Computed values

CdRh2O4 (I41/amd), Pt substituting for Rh, 1 in 8 / DFT (LDA) (remark: doubtful: it includes the strain energy of another functional's geometry) / energy of substitution 1.69 eV
LaPt6Ge3Si (P-6m2), Al dopant on a Pt site (Al_Pt) (11-fold site), 1 out of 18 / MACE-MPA-0 (machine-learned potential) / energy of substitution 0.45 eV
NaLiBa2H6 (P4/mmm), Cd substituting for Na, 1 in 4 / DFT (LDA) (remark: doubtful: it includes the strain energy of another functional's geometry) / energy of substitution 1.17 eV
LaCuPdSb2 (Cmme), In dopant on a Sb site (In_Sb) (4-fold site), 1 out of 12 / r2SCAN+SOC (remark: doubtful: it includes the strain energy of another functional's geometry) / energy of substitution -0.06 eV
Y2Cu4GaAl3 (P-4m2), Si substituting for Ga, 1 in 4 / DFT (LDA) (remark: doubtful: it includes the strain energy of another functional's geometry) / energy of substitution -0.23 eV
Sn2Se3Te (Pm), Sb dopant on a Sn site (Sb_Sn) (next to 5 Se and 1 Te), 1 out of 8 / MACE-MPA-0+D3(BJ) (machine-learned potential) / energy of substitution 0.50 eV
A15 Nb3Pt (Pm-3n), Zn substituting for Nb, 1 in 24 / hybrid DFT (HSE06) / energy of substitution 0.18 eV
MgCd2Zn3Se6 (Cm), Sb dopant on a Cd site (Sb_Cd) (site 2 of 2), 1 out of 6 / DFT-PBEsol (remark: doubtful) / energy of substitution 2.35 eV
InNiO3 (R3c), Sn dopant on a Ni site (Sn_Ni), 1 out of 8 / vdW-DF2 (remark: doubtful: it includes the strain energy of another functional's geometry) / energy of substitution -1.59 eV
Y2AgZn3Ga4 (P-4m2), In dopant on a Zn site (In_Zn) (4-fold site), 1 out of 12 / PET-OMAD-S (machine-learned potential) / energy of substitution 0.17 eV
C15 NbCr2 (Fd-3m), Sb substituting for Nb, 1 in 8 / DFT-PBEsol / energy of substitution 0.23 eV
Sr5Ca2 (C2/m), La dopant on a Ca site (La_Ca), 1 out of 8 / DFT-PBEsol / energy of substitution 0.63 eV
Hg2PCl2 (C2/m), Ag substituting for Hg (next to 1 Cl and 1 P), 1 in 12 / DFT (r2SCAN) / energy of substitution 0.92 eV
tetragonal strontium hafnium oxide (I4/mcm), Rb dopant on a Sr site (Rb_Sr), 1 out of 8 / r2SCAN+rVV10 / energy of substitution 5.05 eV
6H-carborundum (P6_3mc), Fe dopant on a Si site (Fe_Si) (site 3 of 3), 1 out of 24 / vdW-DF2 (remark: doubtful: it includes the strain energy of another functional's geometry) / energy of substitution 2.78 eV
NbCo2Cu (Fm-3m), Au substituting for Cu, 1 in 8 / DFT-PBEsol / energy of substitution 0.21 eV